LAK on r2SCAN geometries run on amorphous InGaZnO4, H atom (of a hydroxyl; nearest O at 1.046 and 1.56 Å; its O has Ga at 1.86 Å (which has 4 O), Ga at 1.91 Å (4 O)) at an O vacancy holding two H (charge +2; as one H on metal and a hydroxyl; the missing O was bonded to 1 In, 1 Ga and 1 Zn; nearest metals Zn at 1.9 Å, Ga at 2.0 Å, In at 2.5 Å, Ga at 2.7 Å and Ga at 3.1 Å) (remark: such values missed their lab check, which had only other elements; a learned potential made the glass) finished: ²H quadrupolar coupling constant (C_Q) = 0.108 MHz, electric field gradient asymmetry parameter = 0.18